DFT results

According to harmonic phonons (r2SCAN+U, with PBEsol+U's Born charges), LiCr(CO3)2 (space group R-3, rhombohedral) (element: Li) has a root-mean-square displacement of Li along one axis at 0 K by r2SCAN+U of 0.0938 Å and a root-mean-square displacement of Li along one axis at 298 K by r2SCAN+U of 0.128 Å.